First-principles data

| Compound | Symmetry | Case | Method | Remark | Result | measured |
|---|---|---|---|---|---|---|
| cubic lead(II) fluoride (111) | - | 10.4 Å film | DFT-LDA | - | E_vac − E_CBM 3.00 eV | - |
| Hf2Ti2CN3 | R-3m | - | PET-MAD-S 1.6 (machine-learned potential) | - | single-crystal elastic constant C44 177.5 GPa; ν_VRH 0.230; polycrystalline P-wave velocity 6.532 km/s; transverse elastic wave velocity in the polycrystal 3.868 km/s; θ_D from the mean sound velocity 576.5 K | - |
| rock salt titanium nitride (110) | - | 9.0 Å film | WC | doubtful: it includes the strain energy of another functional's geometry | surface energy σ 2.90 J/m^2 | - |
| orthorhombic In₇Au₄Sb | Amm2, No. 38 | - | DFT (PBEsol) | - | unit-cell parameter a 4.648 Å; lattice parameter b 9.326 Å; unit-cell edge length c 13.09 Å | - |
| trigonal AlGa₄B₃N₄As₄ | P3m1, No. 156 | - | WC | - | electronic density of states near the Fermi level (within about 0.4 eV) 0.063 states/eV per atom | - |
| tetragonal spinel trimanganese tetraoxide | - | - | HSE06 hybrid DFT | not the ground state | largest single-site spin moment (m_max) 4.062 μB | ordered moment = 3.78 μB (hausmannite, for Mn, 29 K, tetrahedral A site) |
| alpha-cristobalite germania (001) | P4₁2₁2, No. 92 | 7.2 Å film | DFT (PBEsol) | - | average nearest-neighbor distance 1.733 Å; height difference between the highest and lowest nuclei in the film 6.540 Å; closest atom–atom distance 1.654 Å | - |
| Ga3PAs2 | Cm | - | DFT (PBE) | - | unit-cell parameter a 6.934 Å; lattice parameter b 12.01 Å; unit-cell edge length c 6.936 Å | - |
| MgPbCSe | R3m | (11-20) surface, 5.9 Å film | DFT (PBEsol) | doubtful: the cells may differ in a second way, such as a distortion that only some of them made, so their differences needn't come from the stated change | E_vac − E_CBM 3.92 eV | - |
| trigonal ordered Mg₀.₅Cd₀.₅Te | P3m1, No. 156 | - | HSE06@PBE | - | calculated smallest direct gap 1.946 eV | - |
| chalcopyrite silver aluminium selenide | - | - | MACE-MPA-0 (machine-learned potential) | - | maximum zone-centre phonon frequency ω_max of the modelled cell 342.5 cm^-1 | - |
| HfSnTeSSe2 | - | sheet | WC | doubtful: it includes the strain energy of another functional's geometry | alloy formation energy referenced to the corresponding HfSnS₂Se₂ and HfSnTe₂Se₂ sheets 4.328 meV per atom | - |
| rhombohedral AgMg | R3̄m, No. 166 | neutral silver vacancy, 32-atom cell | DFT (PBEsol) | - | average outward movement of the atoms coordinating the defect site -0.010 Å; largest displacement of a host atom 0.072 Å | - |
| orthorhombic gallium (Ga) | Cmce, No. 64 | (010) surface plane, 7.7 Å film | PBE+D3(BJ) | - | work function 4.26 eV | Ga (Cmce): work function = 4.11 eV (photoelectric threshold) |
| rhombohedral MoSeTe | R3m, No. 160 | - | r2SCAN+D3(BJ) | - | unit-cell parameter a 3.421 Å; unit-cell edge length c 20.23 Å; mass per unit volume 7.352 g/cm3; average nearest-neighbor distance 2.596 Å; mean interlayer distance 6.742 Å | - |
| Sb2Se2Te | R3m | Bi substituting for Te, 14.3% Bi | rev-vdW-DF2 | - | calculated maximum gap around the Fermi energy 0.287 eV; calculated HOMO-LUMO energy gap ΔE_HL 0.000 eV | - |
| carbon (C) | - | substitutional phosphorus in a sheet, 1 in 32 | PW91 | - | cell spin magnetic moment 0.997 μB; largest single-site spin moment (m_max) 0.172 μB | - |
| rhombohedral YbBaPBr (112̄0) | R3m, No. 160 | 8.9 Å film | DFT (PBE) | 4f levels left out | calculated bandgap energy 1.20 eV | - |
| NbAsP | C2/m | - | r2SCAN meta-GGA | - | calculated bandgap energy 0.00 eV | - |
| hexagonal TaMo₂WN₄ | P6̄m2, No. 187 | - | r2SCAN meta-GGA | - | unit-cell parameter a 2.868 Å; unit-cell edge length c 11.49 Å | - |
| orthorhombic tridymite (silica) | C222₁, No. 20 | (110) surface plane, 13.2 Å film | PBE+D3 | - | E_vac − E_CBM 5.01 eV | SiO2 (amorphous): electron affinity = 0.9 eV (300 K, approximate) |
| monoclinic ordered InTe₀.₂₅Se₀.₅S₀.₂₅ | Pm, No. 6 | 2D sheet, 1 layer | LAK | - | calculated smallest direct gap 2.073 eV | - |
| monoclinic ordered Hf₀.₅Ti₀.₅O₂ (001) | C2/m, No. 12 | 14.4 Å film | r2SCAN meta-GGA | - | calculated smallest direct gap 3.301 eV | - |
| orthorhombic ordered In₀.₅Ga₀.₅P | Pmn2₁, No. 31 | - | HSE06@PBE | - | calculated smallest direct gap 1.848 eV | In0.5Ga0.5P (alloy, F-43m): band gap = 1.9 eV (298 K, direct, random alloy (disordered Ga/In)) |
| tetragonal Si₂GeC | P4̄m2, No. 115 | - | DFT-LDA | - | electronic density of states near the Fermi level (within about 0.4 eV) 0.195 states/eV per atom | - |
| rhombohedral ordered Sc₀.₄In₀.₄Al₀.₂N | R3m, No. 160 | neutral interstitial nitrogen, 40-atom cell | DFT (PBEsol) | - | largest displacement of a host atom 0.337 Å | - |
| MgZnO2 | C2/m | Cl substituting for O (next to 3 Mg and 3 Zn), 1 in 16 | DFT (PBEsol) | - | calculated maximum gap around the Fermi energy 1.920 eV; calculated HOMO-LUMO energy gap ΔE_HL 0.000 eV | Mg0.5Zn0.5O (alloy): band gap = 4.5 eV (film, metastable solid solution) |
| tetragonal Au₂Mn (001) | I4/mmm, No. 139 | 17.2 Å film | DFT (PBEsol) | - | surface energy σ 1.64 J/m^2 | - |
| orthorhombic ordered TaAs₀.₅P₀.₅ (010) | Imm2, No. 44 | 6.8 Å film | DFT (PBEsol) | - | surface energy σ 2.75 J/m^2 | - |
| Ta2W2Mo | Fmm2 | (010) surface, 9.1 Å film | DFT (PBEsol) | - | surface energy σ 3.03 J/m^2 | - |
| rhombohedral ordered W₀.₂₅Mo₀.₇₅ (0001) | R3̄m, No. 166 | 4.6 Å film | DFT (PBE) | doubtful | work function 3.90 eV | - |
| WMoGeSi3 | P4mm | Nb substituting for Mo, 1 in 4 | r2SCAN meta-GGA | - | substitutional energy 0.02 eV | - |